First-principles data

Crystal & Space group & Theory & Result \\
\hline
NiHf2S4 & C2/m & r2SCAN meta-GGA & V/N 18.0 Å³ per atom \\
(10$\bar{1}$3)-oriented Pt$_{3}$Zr surface & P6$_{3}$/mmc & r2SCAN+rVV10 & work function 4.72 eV \\